{"formula": "strontium calcium cadmium fluoride SrCaCdF6", "sg": "P-3m1", "xc": "r2SCAN", "mean atomic volume [A^3/atom]": 14.2}